Computed values

the gas-phase reaction Ba(NEtMe)2 → Ba(NHMe)(NEtMe) + C2H4 was studied in ωB97M-V//PBE0-D3(BJ) (remark: not checked against measurements), where its reaction enthalpy at 298 K equals 83.5 kJ/mol, its Gibbs energy of reaction at 298 K and 1 bar equals 33 kJ/mol, its Gibbs energy of reaction at 500 K and 1 bar equals -2 kJ/mol and its Gibbs energy of reaction at 700 K and 1 bar equals -37 kJ/mol.
Within CCSD(T)//PBE0-D3(BJ), the gas-phase reaction ZnMe(OEt) → ZnHMe + MeCHO (remark: not checked against measurements) is found to have a reaction enthalpy at 298 K of 109.9 kJ/mol.
the gas-phase reaction GaMe2(OEt) → GaHMe2 + MeCHO was studied in r2SCAN-D4//PBE0-D3(BJ) (remark: not checked against measurements), where its reaction enthalpy at 298 K equals 135.5 kJ/mol.
the vapor-phase conversion of MoO₂Cl₂ and AlI₃ into MoO₂ClI and AlClI₂ by exchange of ligands was studied in r2SCAN-D4//ωB97X-D3(BJ) (remark: not checked against measurements), where its reaction enthalpy at 298 K equals -10.7 kJ/mol.
the gas-phase reaction ZnMe(NHtBu) → ZnMe(NH2) + Me2C=CH2 was studied in ωB97M(2)//PBE0-D3(BJ) (remark: not checked against measurements), where its reaction enthalpy at 298 K equals 66.1 kJ/mol.
Within RPBE//PBE0-D3(BJ), the gas-phase reaction cyclo[C(CH3)CH2CH2CH2CH] → cyclo[C(CH3)CHCH2CH2CH] + H (remark: not checked against measurements) is found to have a reaction enthalpy at 298 K of 322.6 kJ/mol.
Within r2SCAN-D4//PBE0-D3(BJ), the gas-phase reaction Mo(iPrCp)2H2 + H2 → Mo(iPrCp)H3 + iPrCpH (remark: not checked against measurements; a ground state's spin is unsure) is found to have a reaction enthalpy at 298 K of 314.9 kJ/mol.
the vapor-phase conversion of W(CO)₅ into WHI(CO)₅ via HI oxidative addition was studied in PBE0-D3(BJ)//ωB97X-D3(BJ) (remark: the same calculation in ωB97M-V missed its lab check on transition metals' reaction enthalpies), where its reaction enthalpy at 298 K equals -126.3 kJ/mol.
Within CCSD(T)//PBE0-D3(BJ), the gas-phase reaction Al(CH3CH(CH2)CH3)2Cl → Al(CH3CH(CH2)CH3)2 + Cl (remark: not checked against measurements) is found to have a reaction enthalpy at 298 K of 509.6 kJ/mol.
Within ωB97M(2)//PBE0-D3(BJ), the gas-phase reaction NbF5 + H2 → NbHF4 + HF (remark: not checked against measurements) is found to have a reaction enthalpy at 298 K of 155.7 kJ/mol.
Within r2SCAN+rVV10//PBE0-D3(BJ), the gas-phase reaction Al(CH2CHCH2)(C2H5)2 → Al(CH2CHCH2) + CH3CH2CH2CH3 (remark: not checked against measurements) is found to have a reaction enthalpy at 298 K of 112.2 kJ/mol.
Within r2SCAN+rVV10//PBE0-D3(BJ), the gas-phase reaction Mo((CH3)3CN)2Cl2 → Mo((CH3)3CN)(NH)Cl2 + CH3C(CH2)CH3 (remark: not checked against measurements) is found to have a reaction enthalpy at 298 K of 106.2 kJ/mol.
Within ωB97M-V//ωB97X-D3(BJ), the vapor-phase conversion of PtCl₂(CO)₂ and Si₂H₆ into PtHCl(CO)₂ and SiH₃SiH₂Cl by exchange of ligands (remark: not checked against measurements) is found to have a reaction enthalpy at 298 K of -67.6 kJ/mol, a Gibbs energy of reaction at 100 °C and 1 bar of -78.5 kJ/mol, a Gibbs energy of reaction at 200 °C and 1 bar of -81.3 kJ/mol, a Gibbs energy of reaction at 300 °C and 1 bar of -84.0 kJ/mol and a Gibbs energy of reaction at 400 °C and 1 bar of -86.7 kJ/mol.
the gas-phase oxidative addition Ir(EtCp) + H2 → IrH2(EtCp) was studied in r2SCAN-D4//ωB97X-D3(BJ) (remark: the same calculation in ωB97M-V missed its lab check on transition metals' reaction enthalpies; strong spin-orbit coupling is left out), where its reaction enthalpy at 298 K equals -261.9 kJ/mol.
Within ωB97M(2)//PBE0-D3(BJ), the gas-phase reaction HfCl3(NHiPr) → HfCl3(NH2) + propene (remark: not checked against measurements) is found to have a reaction enthalpy at 298 K of 80.9 kJ/mol.
the gas-phase reaction SiF4 + H2S → SiF3(SH) + HF was studied in CCSD(T)//PBE0-D3(BJ) (remark: not checked against measurements), where its reaction enthalpy at 298 K equals 96.0 kJ/mol.